Mg7La in P4/mmm was studied in SevenNet-l3i5 (machine-learned potential), where its modulus of rigidity (Hill average) equals 11.11 GPa, its Young's modulus E in the Hill approximation equals 30.14 GPa, its elastic stiffness constant C11 equals 56.25 GPa, its elastic stiffness constant C12 equals 19.58 GPa, its elastic stiffness constant C13 equals 32.88 GPa and its elastic stiffness constant C33 equals 35.25 GPa.

Within PET-OMAD-S (machine-learned potential), NbMoN2 in P-3m1 is found to have a modulus of rigidity (Hill average) of 201.6 GPa, a Young's modulus E in the Hill approximation of 502.5 GPa, an elastic stiffness constant C11 of 514.6 GPa, an elastic stiffness constant C12 of 210.2 GPa, an elastic stiffness constant C13 of 206.0 GPa and an elastic stiffness constant C33 of 725.0 GPa.